Simulation summary

Crystal; Space group; Theory; Remark; ω_max(Γ) [cm-1]
RhPTe; P213; r²SCAN; without LO-TO splitting; 368